DFT results

- rhombohedral CaHgBr$_{2}$ (#166): DFT-LDA m$_{e}$* 0.49 m0
- hexagonal Ca$_{3}$SeC$_{3}$ (#187), -2.25% uniaxial strain along [0001]: SG4 (remark: without LO-TO splitting) ω$_{max}$(Γ) 1735 cm^-1
- rhombohedral SrCO$_{3}$ (#160): r²SCAN+D3(BJ)-ATM low-frequency dielectric constant 8; vs experiment: SrCO3 (phase not stated): static permittivity 8.85 (291 K, at 0.2 MHz)
- orthorhombic ordered HgSe$_{0.5}$S$_{0.5}$ (#65): mBEEF average volume per atom 29 Å^3/atom
- orthorhombic Ga$_{2}$Al$_{3}$As$_{3}$Sb$_{2}$ (#44), -1.5% biaxial strain in the (001) plane: HSE lattice parameter a 4.092 Å, b-axis length 4.095 Å, c-axis lattice parameter 29.76 Å, density 4.586 g cm⁻³, mean NN distance 2.517 Å, shortest As nearest-neighbour distance 2.473 Å
- orthorhombic BaBeSi (#62): LAK average DOS within approximately ±0.4 eV of the Fermi level 0.229 states/eV per atom
- rhombohedral Sr$_{2}$LaTaO$_{6}$ (#148): MACE-MPA-0 (machine-learned potential) average volume per atom 16 Å^3/atom
- hexagonal Ti$_{6}$SeO$_{5}$ (#189), -2% biaxial strain in the (10-10) plane: r²SCAN+rVV10 elastic strain energy 12.82 meV atom⁻¹, direction-averaged in-plane stress σ$_{ip}$ (positive for tension) -9.883 GPa